Relaxed structures from a DFT study of these cases:
- C on O's site with added H near the interface of amorphous SiO2 on amorphous InGaZnO4 (model 2)
- C on O's site near the interface of amorphous SiO2 on amorphous InGaZnO4 (model 2)

They can include metastable forms and reference structures, such as a clean host or a free molecule. Learned potentials proposed many of the starting structures, and made any amorphous part.

A periodic cell (CGa20HIn20O149Si35Zn20, net moment 1 μB), relaxed in r2SCAN:
246
Lattice="11 0 0 0 11 0 0 0 26.7144" pbc="T T T"
Zn 9.119 0.969 0.112
O 7.014 1.207 0.095
In 0.06 8.916 0.101
O 7.527 3.647 0.177
O 3.633 9.006 0.175
Zn 10.724 3.434 0.504
O 6.676 6.709 0.677
Zn 5.915 10.898 0.871
O 6.885 9.267 0.982
O 9.811 10.429 1.022
Ga 2.627 10.517 1.096
Zn 2.728 7.517 1.265
O 9.824 7.705 1.356
O 9.659 2.199 1.64
Zn 2.196 2.653 1.719
O 3.956 6.097 1.719
O 4.311 0.037 1.798
O 1.499 9.183 1.777
O 0.854 4.211 1.958
O 8.952 5.155 2.002
O 1.705 0.854 2.114
H 5.609 3.822 2.2
Zn 10.804 6.346 2.266
In 8.61 9.113 2.339
Zn 10.701 0.636 2.398
In 8.054 3.126 2.383
In 5.695 6.643 2.577
O 1.552 6.881 2.929
C 6.138 3.585 3.132
O 3.043 3.221 3.336
In 2.822 5.276 3.317
O 7.466 7.434 3.477
Ga 4.613 10.317 3.501
Ga 1.652 8.651 3.614
O 6.488 4.933 3.735
O 3.561 8.813 3.706
O 9.049 10.686 3.652
Ga 8.514 5.768 3.756
O 6.422 10.172 3.764
In 0.099 3.733 3.869
O 0.228 1.729 4.136
Zn 4.759 2.547 4.118
Zn 2.044 1.025 4.245
O 10.13 6.504 4.286
O 9.082 3.953 4.354
O 3.986 0.724 4.533
O 4.38 6.307 4.458
O 1.025 10.123 4.594
Ga 7.588 0.065 4.939
Zn 10.307 0.291 5.103
Zn 6.744 8.419 5.087
O 1.474 4.745 5.213
Ga 5.57 5.187 5.5
O 1.743 7.834 5.526
Ga 3.652 7.763 5.481
O 8.732 1.281 5.804
O 4.459 3.696 5.819
O 5 9.007 5.977
O 8.095 9.49 6.015
In 0.175 6.382 6.136
O 6.535 6.722 6.208
O 6.27 0.892 6.347
O 2.304 1.833 6.296
Ga 2.64 3.663 6.251
In 9.015 3.295 6.425
O 6.994 4.24 6.415
Ga 1.093 9.515 6.436
In 4.342 0.067 6.551
O 10.99 10.98 6.94
O 9.488 5.348 7.039
O 3.918 6.659 7.033
Zn 6.09 2.727 7.271
Ga 7.705 5.804 7.342
O 2.697 9.885 7.258
O 10.794 8.361 7.37
Ga 0.866 1.491 7.46
O 10.864 3.035 7.463
Ga 8.975 8.89 7.515
Zn 7.913 0.601 7.575
Zn 5.477 7.764 7.563
O 2.609 4.144 8.04
O 8.019 2.439 8.195
O 1.008 6.175 8.203
O 8.171 7.445 8.337
Ga 2.916 6.019 8.412
O 4.389 0.662 8.602
Zn 0.247 4.436 8.764
O 8.388 10.162 8.761
Zn 3.322 2.517 8.898
O 5.354 3.101 9.014
O 1.653 1.421 9.122
O 7.192 5.269 9.094
O 5.373 8.806 9.082
Ga 0.623 7.869 9.203
In 3.473 9.767 9.199
O 2.552 7.764 9.553
O 4.184 5.808 9.801
Ga 8.726 6.218 9.808
Ga 8.615 2.8 9.874
Ga 5.648 4.673 9.932
O 0.539 9.635 9.987
Zn 9.841 10.577 10.026
O 9.93 1.529 10.177
O 9.51 4.452 10.186
O 10.296 7.17 10.245
In 6.99 8.945 10.341
In 5.258 1.36 10.453
Ga 0.67 1.982 10.544
O 1.025 3.825 10.795
O 3.66 2.636 10.877
O 7.349 2.199 11.118
Ga 3.702 7.11 11.132
O 3.485 10.63 11.089
O 7.867 7.133 11.186
O 6.099 10.651 11.336
O 8.728 9.757 11.507
Ga 2.718 3.932 11.655
O 5.871 4.751 11.771
In 1.559 10.123 11.752
Zn 10.556 4.688 11.926
O 5.307 7.889 11.876
O 0.883 1.103 12.123
O 2.979 5.699 12.224
In 9.648 7.965 12.257
O 2.706 8.283 12.278
In 7.668 0.44 12.419
Zn 6.887 3.402 12.696
O 10.772 6.315 12.849
In 6.683 6.42 12.778
In 4.395 9.668 12.773
Zn 1.468 7.039 13.143
O 0.299 9.079 13.299
O 2.549 3.435 13.424
O 6.196 1.82 13.495
O 8.067 4.746 13.533
O 10.332 3.472 13.6
O 9.024 0.735 13.843
O 8.158 7.588 13.837
O 2.446 10.493 13.814
In 0.935 2.105 13.912
O 5.594 10.458 14.23
In 3.475 5.068 14.251
O 5.283 6.211 14.421
Si 1.143 9.851 14.492
Si 9.165 4.102 14.567
Si 5.619 0.979 14.768
O 0.182 0.061 15.023
O 2.166 6.491 15.04
Si 9.539 10.986 15.144
O 4.165 1.547 15.227
O 8.955 9.509 15.333
O 8.294 3.023 15.413
Si 8.169 8.113 15.365
O 4.025 8.218 15.629
O 9.85 5.014 15.743
Si 5.302 7.224 15.722
O 1.639 2.454 15.755
O 6.608 8.13 15.827
O 1.435 8.895 15.755
Si 2.514 7.735 16.03
O 6.607 1.142 16.059
Si 3.167 2.397 16.149
O 3.857 3.979 16.161
O 9.205 0.792 16.493
Si 7.997 1.855 16.482
O 8.903 7.254 16.502
O 5.098 6.207 16.968
Si 9.395 5.835 17.067
Si 4.652 4.726 17.421
O 2.519 7.414 17.599
O 3.195 1.902 17.677
O 5.919 3.849 17.811
O 8.201 5.088 17.863
O 8.009 2.429 17.988
O 10.548 6.122 18.164
O 0.767 0.749 18.428
Si 7.399 3.83 18.474
O 3.661 4.797 18.667
Si 2.055 1.719 18.803
Si 2.563 7.867 19.149
O 1.456 3.146 19.265
O 2.96 9.417 19.34
O 9.877 9.735 19.28
Si 10.871 0.01 19.577
Si 10.862 6.499 19.715
O 1.128 7.492 19.765
O 2.92 1.007 19.987
O 3.648 7.031 19.988
O 7.364 3.852 20.077
Si 3.819 5.444 20.151
O 9.949 1.087 20.386
O 0.154 5.1 20.498
O 9.703 7.375 20.452
Si 2.573 10.509 20.486
Si 9.322 8.942 20.633
O 0.979 10.446 20.63
Si 1.301 3.958 20.656
O 5.287 5.274 20.728
O 2.686 4.723 21.041
O 7.737 9.006 21.014
Si 6.525 4.449 21.323
Si 9.447 0.537 21.837
O 1.03 2.824 21.773
O 9.867 9.923 21.867
O 3.228 10.222 21.907
O 7.826 0.488 21.974
O 7.45 5.457 22.142
O 5.894 3.251 22.197
Si 7.298 9.957 22.286
O 5.712 9.805 22.375
O 10.123 1.455 22.977
Si 4.397 10.516 22.961
O 4.726 1.08 23.111
Si 0.542 2.225 23.181
O 9.711 4.964 23.349
Si 8.333 5.835 23.437
O 8.898 7.363 23.352
Si 5.288 2.531 23.485
O 7.898 9.664 23.777
O 1.513 1.198 23.995
O 4.009 3.314 24.147
O 0.55 3.452 24.217
O 1.043 5.971 24.272
Si 8.931 8.583 24.417
O 3.95 9.912 24.388
Si 10.859 4.875 24.459
O 6.465 2.475 24.602
O 7.548 5.551 24.786
O 3.3 7.337 24.805
O 10.355 9.112 24.891
Si 2.159 6.335 25.389
Si 4.08 8.644 25.381
O 5.671 8.324 25.453
Si 1.324 1.223 25.623
Si 3.573 3.481 25.692
O 8.23 8.017 25.807
O 2.893 4.933 25.895
O 10.282 4.892 25.994
O 10.867 1.74 26.11
Si 6.471 2.662 26.21
O 1.674 10.776 26.227
O 2.449 2.367 26.253
O 4.906 3.098 26.592
O 1.397 7.087 26.601
Si 6.802 8.096 26.558
In 8.358 5.588 26.683

A periodic cell (CGa20HIn20O149Si35Zn20, charge -1), relaxed in r2SCAN:
246
Lattice="11 0 0 0 11 0 0 0 26.7144" pbc="T T T"
In 0.005 8.937 0.026
Zn 9.092 1.09 0.136
In 8.412 5.853 0.111
O 3.511 9.043 0.188
O 7.348 3.948 0.347
Zn 10.651 3.513 0.557
O 6.74 7.039 0.767
O 9.785 10.457 0.935
O 6.837 9.624 0.984
Ga 2.494 10.462 1.084
O 9.748 7.642 1.205
Zn 2.712 7.506 1.279
Zn 6.399 0.518 1.446
Zn 2.203 2.618 1.65
O 4.01 6.165 1.714
O 9.639 2.347 1.756
O 1.394 9.137 1.807
O 4.244 10.971 1.829
O 0.941 4.149 1.975
O 1.652 0.838 2.101
O 9.05 5.219 2.083
H 4.125 0.877 2.159
In 8.552 9.105 2.244
Zn 10.759 6.404 2.303
Zn 10.575 0.652 2.41
In 7.844 3.333 2.459
In 5.767 6.643 2.615
O 1.527 6.795 2.921
C 6.504 1.776 2.972
O 3.34 3.203 3.045
In 2.868 5.197 3.23
O 7.562 7.561 3.458
O 9.074 10.668 3.513
Ga 1.626 8.544 3.635
O 3.541 8.667 3.647
Ga 4.655 10.124 3.638
O 6.753 5.064 3.685
In 0.033 3.538 3.751
Ga 8.526 5.866 3.834
Zn 4.92 2.421 3.907
O 6.444 10.007 3.862
Ga 7.474 0.644 4.18
Zn 1.934 0.792 4.222
O 0.182 1.578 4.245
O 9.154 4.015 4.425
O 4.434 6.224 4.441
O 10.124 6.64 4.373
O 3.833 0.526 4.485
O 0.944 9.966 4.627
O 1.525 4.586 5.084
Zn 10.092 0.039 5.172
Zn 6.952 8.577 5.155
Ga 5.736 5.099 5.332
O 4.552 3.612 5.518
O 1.787 7.729 5.545
Ga 3.703 7.665 5.465
O 8.57 1.24 5.614
O 4.964 8.998 5.944
Ga 2.78 3.556 6.099
In 0.263 6.254 6.091
O 8.353 9.494 6.13
O 6.638 6.72 6.163
O 2.387 1.738 6.326
O 6.078 0.948 6.448
In 8.99 3.162 6.376
O 7.015 4.2 6.454
Ga 1.093 9.434 6.469
In 4.207 0.125 6.553
O 10.982 10.925 6.943
O 9.541 5.272 7.122
O 3.961 6.652 7.063
Zn 7.765 0.289 7.225
Zn 6.149 2.658 7.34
Ga 7.725 5.763 7.347
O 2.663 9.852 7.306
Ga 0.874 1.448 7.417
O 10.864 2.975 7.371
Zn 5.535 7.764 7.481
O 10.892 8.276 7.473
Ga 9.082 8.798 7.614
O 2.837 4.054 7.869
O 8.065 2.236 8.129
O 1.067 6.042 8.193
Ga 2.964 5.875 8.361
O 8.222 7.365 8.386
Zn 10.912 4.487 8.59
O 4.321 0.612 8.674
O 8.368 10.095 8.797
Zn 3.305 2.461 8.886
O 1.601 1.427 9.113
O 5.401 3.039 9.07
O 7.172 5.231 9.105
O 5.412 8.724 9.068
Ga 0.665 7.775 9.237
In 3.525 9.683 9.203
O 2.562 7.727 9.585
Ga 8.585 2.684 9.804
O 4.123 5.705 9.842
Ga 8.707 6.158 9.836
Ga 5.636 4.631 9.951
Zn 9.843 10.566 9.998
O 9.49 4.368 10.145
O 0.491 9.542 10.058
O 9.924 1.491 10.242
O 10.337 7.033 10.268
In 7.05 8.956 10.281
In 5.244 1.315 10.462
Ga 0.66 1.99 10.556
O 3.644 2.597 10.875
O 1.032 3.789 10.905
O 7.345 2.165 11.113
Ga 3.665 7.065 11.14
O 3.494 10.556 11.104
O 7.876 7.128 11.191
O 6.111 10.61 11.336
O 8.747 9.738 11.527
Ga 2.736 3.896 11.686
O 5.875 4.735 11.79
In 1.56 10.099 11.756
Zn 10.578 4.691 11.905
O 5.272 7.838 11.884
O 0.906 1.083 12.129
In 9.66 7.949 12.249
O 2.956 5.673 12.26
O 2.684 8.247 12.315
In 7.684 0.419 12.402
Zn 6.918 3.384 12.684
In 6.682 6.418 12.772
In 4.397 9.619 12.785
O 10.75 6.295 12.892
Zn 1.447 7.023 13.184
O 0.285 9.067 13.322
O 6.198 1.81 13.487
O 2.633 3.399 13.467
O 8.086 4.741 13.525
O 10.352 3.467 13.623
O 8.152 7.597 13.838
O 2.44 10.482 13.825
O 8.998 0.75 13.858
In 0.966 2.106 13.902
O 5.581 10.454 14.235
In 3.487 5.084 14.263
O 5.297 6.22 14.432
Si 1.131 9.851 14.499
Si 9.182 4.109 14.571
Si 5.623 0.978 14.763
O 0.173 0.069 15.027
O 2.173 6.488 15.093
Si 9.531 0.005 15.153
O 4.176 1.549 15.243
O 8.946 9.528 15.347
O 8.294 3.052 15.434
Si 8.165 8.13 15.361
O 4.027 8.234 15.614
O 9.859 5.031 15.748
Si 5.307 7.244 15.721
O 1.647 2.463 15.757
O 6.606 8.157 15.83
O 1.427 8.902 15.768
O 6.612 1.152 16.056
Si 3.179 2.424 16.141
Si 2.522 7.76 16.05
O 3.883 4.002 16.165
O 9.205 0.818 16.504
Si 7.991 1.878 16.494
O 8.893 7.266 16.5
O 5.105 6.237 16.975
Si 9.4 5.855 17.068
Si 4.651 4.76 17.437
O 2.561 7.505 17.631
O 3.203 1.974 17.683
O 5.91 3.896 17.874
O 8.216 5.1 17.873
O 7.981 2.45 18.005
O 10.552 6.169 18.163
O 0.779 0.807 18.403
Si 7.403 3.861 18.508
O 3.633 4.867 18.659
Si 2.046 1.797 18.791
Si 2.568 7.947 19.185
O 9.885 9.798 19.24
O 1.427 3.215 19.258
O 2.99 9.487 19.415
Si 10.876 0.074 19.551
Si 10.856 6.574 19.71
O 1.11 7.585 19.755
O 2.91 1.104 19.98
O 3.621 7.081 20.031
O 7.396 3.921 20.115
Si 3.813 5.493 20.152
O 9.947 1.168 20.327
O 9.681 7.449 20.426
O 0.165 5.186 20.506
Si 2.576 10.618 20.515
Si 9.295 9.02 20.59
O 0.978 10.528 20.621
Si 1.29 4.019 20.66
O 5.301 5.334 20.684
O 2.693 4.753 21.043
O 7.705 9.094 20.952
Si 6.488 4.475 21.344
O 7.775 0.585 21.836
Si 9.401 0.627 21.766
O 0.999 2.89 21.774
O 9.836 10.017 21.807
O 3.225 10.444 21.951
O 5.768 3.249 22.105
Si 7.261 10.063 22.217
O 7.336 5.433 22.293
O 5.678 9.872 22.351
O 10.051 1.539 22.922
Si 4.407 10.604 23.023
Si 0.471 2.292 23.173
O 4.868 1.113 23.332
O 8.705 7.496 23.32
O 9.663 5.131 23.395
Si 5.288 2.653 23.515
Si 8.255 5.945 23.525
O 7.911 9.857 23.694
O 1.422 1.25 23.989
O 3.939 3.367 24.117
O 0.44 3.511 24.205
O 1.035 6.002 24.28
Si 8.865 8.726 24.372
O 3.858 9.931 24.375
Si 10.81 4.954 24.495
O 6.497 2.918 24.56
O 3.298 7.356 24.837
O 10.36 9.095 24.785
O 7.581 5.74 24.94
Si 2.146 6.356 25.404
Si 4.019 8.704 25.409
O 5.61 8.46 25.498
Si 1.258 1.26 25.621
Si 3.543 3.499 25.682
O 8.16 8.341 25.803
O 2.854 4.945 25.915
O 10.259 4.964 26.034
O 10.834 1.818 26.138
O 2.426 2.365 26.226
Si 6.501 2.883 26.194
O 1.576 10.793 26.204
O 7.151 1.411 26.54
O 4.876 3.107 26.552
O 1.373 7.113 26.604
Si 6.759 8.418 26.606

A periodic cell (CGa20HIn20O149Si35Zn20, charge +4, net moment 1 μB), relaxed in r2SCAN:
246
Lattice="11 0 0 0 11 0 0 0 26.7144" pbc="T T T"
Zn 8.853 1.038 0.018
O 6.852 1.275 0.031
O 1.216 6.941 0.027
O 3.582 8.999 0.226
In 10.93 9.117 0.217
Zn 10.651 3.225 0.268
O 7.273 3.752 0.402
Zn 5.646 10.951 0.552
O 6.621 6.772 0.792
O 6.67 9.365 0.918
Ga 2.538 10.442 1.048
O 9.553 10.537 1.001
Zn 0.263 5.793 1.34
Zn 2.633 7.584 1.415
O 9.457 2.285 1.514
Zn 2.278 2.536 1.573
O 4.188 0.152 1.705
O 0.803 3.94 1.708
O 3.838 6.154 1.736
O 1.391 9.113 1.821
O 9.159 5.503 1.875
O 1.535 0.79 1.954
O 9.909 8.197 2.192
Zn 10.47 0.817 2.342
In 8.215 9.607 2.409
In 8.368 3.58 2.61
In 5.504 6.983 2.588
O 1.286 6.608 2.884
O 5.609 4.551 3.038
C 6.253 3.525 3.084
Ga 9.073 6.813 3.203
H 5.675 2.562 3.257
O 2.841 3.234 3.301
O 4.064 8.587 3.34
Ga 4.67 10.313 3.314
In 2.95 5.321 3.414
O 7.389 7.64 3.422
Ga 0.49 8.264 3.443
O 8.869 0.126 3.646
O 6.45 10.305 3.747
In 0.506 3.577 3.797
Zn 1.795 0.393 3.882
O 0.296 1.593 4.131
O 9.547 4.06 4.3
O 3.652 0.394 4.435
O 4.511 6.352 4.485
O 0.662 9.842 4.525
Zn 4.044 2.317 4.581
O 10.204 7.255 4.587
Ga 7.453 0.313 5.066
Zn 10.186 0.3 5.09
Zn 6.79 8.53 5.138
Ga 3.677 7.921 5.191
O 1.495 4.83 5.253
O 1.886 7.832 5.602
O 4.258 3.875 5.704
O 5.957 1.266 5.871
O 8.713 1.443 5.903
Ga 5.311 5.407 5.943
O 4.926 9.092 5.954
O 8.1 9.67 6.016
In 0.237 6.427 6.214
In 9.188 3.46 6.324
O 6.903 4.401 6.318
O 6.583 6.923 6.289
O 2.538 1.925 6.39
Ga 2.537 3.795 6.416
Ga 1.076 9.466 6.385
In 4.275 0.124 6.521
O 10.96 0.066 6.899
O 9.517 5.416 6.993
O 4.082 6.499 7.02
Zn 6.34 2.708 7.223
Ga 7.754 5.902 7.307
O 2.575 10.084 7.273
Ga 1.026 1.462 7.407
O 0.077 3.082 7.352
O 10.828 8.419 7.417
Ga 8.979 8.966 7.511
Zn 5.43 7.892 7.553
Zn 8.929 0.831 7.773
O 8.168 2.601 8.144
O 2.622 4.221 8.194
O 1.036 6.208 8.234
O 8.32 7.485 8.386
Ga 2.975 6.134 8.452
O 4.499 0.669 8.557
Zn 0.516 4.367 8.799
O 8.531 10.249 8.761
Zn 3.424 2.514 8.86
O 5.444 3.143 8.901
O 7.233 5.336 9.045
O 1.748 1.408 9.098
O 5.356 8.851 9.106
Ga 0.656 7.917 9.218
In 3.465 9.858 9.19
O 2.583 7.838 9.459
O 4.258 5.889 9.81
Ga 8.748 6.218 9.849
O 9.972 1.546 9.95
Ga 8.62 2.859 9.898
Ga 5.696 4.702 9.88
O 0.503 9.639 10.05
Zn 9.811 10.578 10.207
O 9.493 4.475 10.263
In 5.378 1.427 10.385
O 10.379 7.161 10.365
In 6.928 8.931 10.42
Ga 0.7 1.936 10.483
O 3.789 2.72 10.815
O 1.052 3.782 10.756
O 7.378 2.178 11.107
O 3.457 10.681 11.081
Ga 3.809 7.105 11.183
O 7.909 7.156 11.213
O 6.056 10.685 11.312
Ga 2.761 3.928 11.631
O 8.64 9.787 11.582
O 5.955 4.778 11.701
In 1.571 10.129 11.765
Zn 10.533 4.527 11.944
O 5.387 7.937 11.906
O 0.789 1.085 12.084
O 3.01 5.696 12.222
O 2.769 8.298 12.22
In 9.599 8.058 12.333
O 10.897 6.339 12.508
In 7.499 0.405 12.588
Zn 6.912 3.421 12.675
In 6.723 6.393 12.813
In 4.395 9.724 12.767
Zn 1.561 7.08 13.144
O 0.341 8.976 13.306
O 2.528 3.412 13.372
O 6.121 1.928 13.516
O 8.111 4.736 13.5
O 10.378 3.531 13.636
O 9.017 0.785 13.811
O 2.421 10.482 13.788
In 0.932 2.073 13.895
O 8.255 7.481 13.88
O 5.692 10.547 14.139
In 3.435 5.016 14.291
O 5.251 6.174 14.371
Si 1.132 9.833 14.503
Si 9.169 4.126 14.601
Si 5.594 1.048 14.791
O 0.15 0.049 14.957
O 2.126 6.507 15.005
Si 9.505 0.006 15.116
O 8.905 9.524 15.214
O 4.109 1.485 15.254
O 8.331 3.025 15.421
Si 8.166 8.11 15.382
O 4.005 8.197 15.57
O 1.611 2.459 15.724
O 9.806 5.116 15.726
Si 5.277 7.192 15.678
O 6.58 8.11 15.721
O 1.429 8.905 15.768
Si 2.504 7.737 16.042
O 6.595 1.194 16.056
Si 3.122 2.366 16.179
O 3.839 3.939 16.155
O 9.18 0.772 16.481
Si 8 1.87 16.504
O 8.877 7.329 16.576
O 5.071 6.178 16.917
Si 9.351 5.879 17.104
Si 4.626 4.709 17.426
O 2.528 7.446 17.605
O 3.115 1.883 17.698
O 5.887 3.833 17.829
O 8.143 5.101 17.836
O 8.015 2.447 17.997
O 10.5 6.13 18.201
O 0.702 0.733 18.479
Si 7.374 3.837 18.484
O 3.599 4.811 18.634
Si 1.985 1.713 18.843
Si 2.535 7.889 19.174
O 1.382 3.146 19.28
O 2.928 9.434 19.406
O 9.827 9.721 19.355
Si 10.82 10.999 19.644
Si 10.826 6.517 19.75
O 1.088 7.514 19.755
O 2.862 1.03 20.029
O 3.607 7.027 19.997
O 7.354 3.846 20.086
Si 3.766 5.438 20.131
O 9.88 1.072 20.442
O 0.116 5.121 20.534
O 9.677 7.369 20.526
Si 2.534 10.533 20.543
Si 1.251 3.971 20.663
O 5.242 5.239 20.672
Si 9.28 8.93 20.707
O 0.938 10.458 20.702
O 2.65 4.71 21.035
O 7.699 8.962 21.119
Si 6.471 4.442 21.3
O 0.96 2.867 21.809
Si 9.375 0.527 21.889
O 9.814 9.918 21.95
O 3.211 10.304 21.971
O 7.759 0.454 22.076
O 7.368 5.494 22.11
O 5.846 3.255 22.203
Si 7.254 9.918 22.376
O 5.67 9.757 22.491
O 10.032 1.477 23.019
Si 4.377 10.529 23.035
Si 0.457 2.228 23.178
O 4.79 1.064 23.294
O 9.558 4.88 23.396
Si 8.221 5.82 23.419
Si 5.251 2.583 23.517
O 8.878 7.312 23.455
O 1.439 1.163 23.947
O 7.849 9.616 23.891
O 3.903 3.316 24.13
O 0.457 3.425 24.282
O 0.889 5.983 24.321
Si 10.741 4.849 24.458
Si 8.885 8.536 24.499
O 3.887 9.901 24.459
O 6.393 2.725 24.675
O 7.355 5.566 24.738
O 3.117 7.331 24.932
O 10.311 9.034 25.015
Si 2.007 6.28 25.448
Si 3.989 8.61 25.411
Si 1.211 1.098 25.549
O 5.571 8.22 25.468
Si 3.419 3.429 25.653
O 2.701 4.857 25.919
O 8.2 7.976 25.944
O 10.726 1.55 26.022
O 10.167 4.885 26.028
O 2.332 2.251 26.205
O 1.542 10.649 26.186
Si 6.305 2.775 26.283
O 4.706 3.08 26.637
In 8.15 5.549 26.584
Si 6.707 8.103 26.582

A periodic cell (CGa20HIn20O149Si35Zn20, charge +2, net moment 1 μB), relaxed in r2SCAN:
246
Lattice="11 0 0 0 11 0 0 0 26.7144" pbc="T T T"
Zn 8.837 1.051 0.038
O 6.828 1.262 0.011
O 1.21 6.934 0.04
O 3.574 9.01 0.221
Zn 10.665 3.228 0.299
In 10.903 9.092 0.257
O 7.253 3.742 0.379
Zn 5.63 10.947 0.587
O 6.617 6.764 0.784
O 6.665 9.365 0.904
O 9.537 10.541 0.997
Ga 2.512 10.447 1.061
Zn 0.262 5.801 1.381
O 9.442 2.3 1.512
Zn 2.636 7.596 1.455
Zn 2.292 2.521 1.616
O 4.158 0.164 1.712
O 0.829 3.942 1.72
O 3.839 6.149 1.714
O 1.391 9.113 1.838
O 9.163 5.495 1.868
O 1.502 0.794 1.957
O 9.913 8.195 2.188
Zn 10.448 0.825 2.356
In 8.206 9.608 2.425
In 5.494 6.984 2.595
In 8.374 3.576 2.663
O 1.293 6.609 2.892
H 5.635 2.555 3.026
C 6.236 3.515 2.989
O 5.609 4.556 3.027
Ga 9.066 6.814 3.203
O 2.904 3.203 3.318
O 4.043 8.579 3.32
Ga 4.632 10.308 3.33
In 2.954 5.294 3.395
O 7.383 7.656 3.411
Ga 0.514 8.261 3.506
O 8.836 0.168 3.629
O 6.421 10.328 3.726
In 0.499 3.61 3.828
Zn 1.772 0.44 3.909
O 0.261 1.625 4.126
O 9.535 4.103 4.331
O 3.62 0.393 4.443
O 4.484 6.347 4.471
O 0.602 9.894 4.529
Zn 4.149 2.313 4.606
O 10.191 7.259 4.588
Ga 7.412 0.347 5.052
Zn 10.147 0.34 5.097
Zn 6.762 8.549 5.128
Ga 3.647 7.909 5.202
O 1.502 4.842 5.268
O 1.828 7.871 5.504
O 4.255 3.878 5.746
O 5.891 1.321 5.822
O 8.668 1.472 5.901
Ga 5.285 5.42 5.939
O 4.897 9.108 5.929
O 8.06 9.704 5.998
In 0.221 6.431 6.221
O 6.889 4.413 6.322
O 6.538 6.926 6.256
O 2.506 1.919 6.403
In 9.165 3.488 6.357
Ga 2.526 3.79 6.436
Ga 1.028 9.498 6.382
In 4.223 0.133 6.53
O 10.927 0.109 6.914
O 9.489 5.454 7.029
O 4.032 6.546 6.992
Zn 6.324 2.726 7.231
Ga 7.713 5.926 7.302
O 2.548 10.042 7.279
Ga 0.997 1.5 7.442
O 0.057 3.122 7.379
O 10.788 8.431 7.384
Zn 5.417 7.92 7.542
Ga 8.937 8.977 7.495
Zn 8.94 0.843 7.776
O 8.162 2.602 8.159
O 2.622 4.224 8.213
O 1.046 6.226 8.211
O 8.181 7.536 8.351
Ga 2.977 6.126 8.459
O 4.477 0.671 8.559
O 8.535 10.261 8.757
Zn 3.42 2.523 8.886
O 5.45 3.138 8.924
Zn 0.437 4.422 8.853
O 7.261 5.307 9.044
O 1.742 1.426 9.117
O 5.344 8.877 9.095
Ga 0.637 7.926 9.206
In 3.437 9.853 9.204
O 2.587 7.808 9.506
O 4.295 5.9 9.791
Ga 8.772 6.247 9.795
Ga 8.655 2.874 9.906
Ga 5.718 4.705 9.895
O 9.98 1.533 9.958
O 0.579 9.675 10.002
O 9.568 4.488 10.219
O 10.321 7.215 10.244
Zn 9.845 10.534 10.189
In 5.398 1.413 10.384
In 6.947 8.905 10.393
Ga 0.696 1.95 10.51
O 3.798 2.684 10.84
O 1.069 3.789 10.793
O 7.414 2.183 11.115
O 3.468 10.659 11.098
Ga 3.775 7.113 11.167
O 7.892 7.114 11.188
O 6.09 10.674 11.301
Ga 2.779 3.905 11.645
O 8.684 9.733 11.563
O 5.953 4.755 11.722
In 1.572 10.119 11.78
O 5.37 7.928 11.885
Zn 10.594 4.674 11.961
O 0.812 1.086 12.101
O 3.037 5.677 12.208
In 9.66 7.941 12.287
O 2.751 8.274 12.272
In 7.571 0.376 12.537
Zn 6.935 3.408 12.69
O 10.824 6.315 12.84
In 6.72 6.4 12.798
In 4.398 9.7 12.771
Zn 1.51 7.044 13.161
O 0.324 9.065 13.295
O 2.563 3.405 13.399
O 6.171 1.881 13.507
O 8.094 4.748 13.54
O 10.349 3.479 13.612
O 9.024 0.734 13.84
O 8.186 7.564 13.849
O 2.451 10.495 13.814
In 0.93 2.092 13.899
O 5.687 10.506 14.155
In 3.465 5.039 14.267
O 5.273 6.204 14.39
Si 1.148 9.847 14.501
Si 9.182 4.106 14.589
Si 5.623 1.012 14.775
O 0.181 0.06 15.009
O 2.18 6.484 15.052
Si 9.538 10.983 15.147
O 4.148 1.488 15.247
O 8.956 9.504 15.317
O 8.313 3.016 15.415
Si 8.172 8.106 15.374
O 4.029 8.22 15.614
O 1.635 2.449 15.733
Si 5.298 7.211 15.7
O 9.847 5.026 15.764
O 6.6 8.124 15.794
O 1.439 8.89 15.754
Si 2.524 7.737 16.044
O 6.611 1.155 16.058
O 3.866 3.939 16.148
Si 3.153 2.366 16.157
O 9.205 0.782 16.498
Si 8.006 1.856 16.492
O 8.887 7.259 16.528
O 5.087 6.183 16.934
Si 9.373 5.837 17.093
Si 4.636 4.712 17.416
O 2.529 7.455 17.617
O 3.146 1.883 17.686
O 5.891 3.839 17.848
O 8.171 5.082 17.871
O 8.005 2.428 17.994
O 10.513 6.127 18.199
O 0.723 0.727 18.465
Si 7.382 3.82 18.487
O 3.602 4.813 18.625
Si 2.007 1.711 18.817
Si 2.539 7.887 19.176
O 1.396 3.139 19.263
O 9.847 9.712 19.344
O 2.937 9.431 19.41
Si 10.833 10.998 19.624
Si 10.837 6.509 19.744
O 1.095 7.513 19.769
O 2.877 1.03 20.013
O 3.607 7.024 20.008
O 7.356 3.818 20.094
Si 3.776 5.434 20.12
O 9.882 1.067 20.416
O 0.134 5.113 20.529
O 9.686 7.362 20.523
Si 2.543 10.538 20.535
Si 1.267 3.957 20.65
O 5.255 5.242 20.657
Si 9.294 8.925 20.696
O 0.947 10.469 20.695
O 2.667 4.694 21.027
O 7.71 8.962 21.105
Si 6.471 4.431 21.297
O 0.978 2.842 21.787
Si 9.382 0.527 21.867
O 9.825 9.92 21.934
O 3.218 10.302 21.962
O 7.766 0.452 22.053
O 7.367 5.478 22.114
O 5.818 3.254 22.193
Si 7.266 9.916 22.366
O 5.68 9.758 22.477
O 10.035 1.484 22.991
Si 4.382 10.519 23.031
Si 0.467 2.222 23.166
O 4.787 1.057 23.28
O 9.57 4.885 23.375
Si 8.226 5.814 23.421
O 8.867 7.314 23.445
Si 5.231 2.58 23.513
O 1.427 1.149 23.945
O 7.865 9.62 23.874
O 3.88 3.302 24.122
O 0.475 3.432 24.246
O 0.882 5.987 24.326
O 3.885 9.884 24.442
Si 10.742 4.843 24.454
Si 8.885 8.53 24.504
O 6.378 2.721 24.658
O 7.371 5.553 24.741
O 3.104 7.329 24.933
O 10.311 9.014 25.028
Si 3.98 8.605 25.418
Si 1.996 6.282 25.463
O 5.56 8.207 25.462
Si 1.193 1.096 25.554
Si 3.397 3.419 25.651
O 2.694 4.853 25.906
O 8.183 7.975 25.929
O 10.709 1.571 26.003
O 10.158 4.857 26.009
O 2.316 2.245 26.196
O 1.522 10.649 26.189
Si 6.29 2.764 26.27
O 4.691 3.069 26.62
In 8.151 5.533 26.602
Si 6.696 8.098 26.582
